DFT results

HISS run on LiCrSe₂ (space group R3̄m, No. 166), (112̄0) surface plane, 7.3 Å film finished: total magnetic moment per atom = 0.75 μ_B/atom
HSE06 run on La₂Cr₄Si₃GeC₂ (space group I4mm, No. 107) finished: total magnetic moment per atom = 0.59 μ_B/atom
r2SCAN run on V₂AgO₆ (space group P1̄, No. 2), (100) surface plane, 13.8 Å film finished: total magnetic moment per atom = 0.11 μ_B/atom
r2SCAN run on RuFeRhGa (space group F4̄3m, No. 216) finished: total magnetic moment per atom = 1.05 μ_B/atom